Crystal  Symmetry  Functional  Result
NaGdGe38Se8S32  P1, triclinic  DFT (r2SCAN)  B0 25 GPa
YSiBO5  P3121, trigonal  hybrid DFT (HSE06)  theoretical minimum vertical gap between the valence and conduction bands 6.74 eV
SrPb4Bi5Cu5O10Se5  P4/n, tetragonal  r2SCAN+rVV10  ionisation energy of a free-standing layer 2.13 eV; vacuum level offset ΔE_vac between the two sides of an isolated layer 0.00 eV; theoretical bandgap difference ΔEg (isolated layer minus bulk crystal) 0.20 eV; isolated-layer net areal moment density m/A 0 μB per nm²; layer exfoliation energy 30.3 meV/Å²
Li2FeTiO4  Imma, orthorhombic  r2SCAN+U  maximum atomic magnetic moment μ_max 3.46 μB; μ_0M_s 0.00 T; E(lowest non-FM order) − E(FM) -2 meV per magnetic atom